{"formula": "zero-bias MIM junction of FE Hf0.5Zr0.5O2(001) (Pca2_1) with Mo(110) on both sides", "case": "8 cation planes, ordered alloy, strained bcc molybdenum electrodes, atomically sharp interfaces, single domain, cubic-fluorite-referenced polarization pointing from the bottom to the top electrode, one additional O atom between cation planes 4 and 5 from the bottom, areal density one per 79 Å², net charge zero", "xc": "r2SCAN+rVV10", "remark": "not checked against measurements", "oxygen insertion energy referenced to O2 at 0 K, uncorrected [eV]": 1.34, "ΔN_e (Bader, defect to bottom electrode's own atoms)": 0.00, "defect-to-top-electrode electron transfer (Bader, electrode atoms only)": 0.00, "Bader charge of the added O [e]": -0.70}